Compound; Case; Functional; Remark; Lower bound on the base-10 logarithm of the uptake rate on W(110) relative to Si₃N₄ at 350 °C; Upper limit of log10 of the uptake rate on W(110) over that on Si₃N₄ at 350 °C
bare W(110) surface versus an amorphous Si₃N₄ surface with 4.3 NH₂ per nm² and 4.3 NH per nm²; "initial uptake of HfCl4 after the inhibitor iodoethane (100 Pa; a layer with a one-molecule gap in each cell wherever it stays), precursor at 10 Pa"; transition-state theory on optB88-vdW//r2SCAN+rVV10 (no better than guessing on published processes); "r2SCAN+rVV10 missed its lab check on sticking probabilities; first steps on ideal surfaces, not a film's selectivity; one patch of a glass that a learned potential made; the limits are for a further step that takes 1 s or no time; the slab has a lower form; this approach missed its lab check on selectivity; uptake on Si3N4 may be too high; uptake on W(110) may be too high"; -3.1; 0.0